When TiGeO4 (I-4) (keeping the SiGeO4 lattice) is calculated with vdW-DF2, the bulk modulus B_0 is 27 GPa.